{"compound": "fluorinated monoclinic HfO2(-111), with 18.3 F per nm²", "system": "C atom (bonded to H, O and 2 C) of intact adsorbed iPrOH, coverage 0.76 per nm²", "method": "PBEsol ΔSCF on r2SCAN+rVV10 geometries", "remark": "its lab check passed, but had no case like this; the surface is metastable, as it has a lower form; a bond of the surface opens", "C 1s binding energy (referenced to the vacuum level of the adsorbate-free surface, calibrated to one measured line) [eV]": 292.82}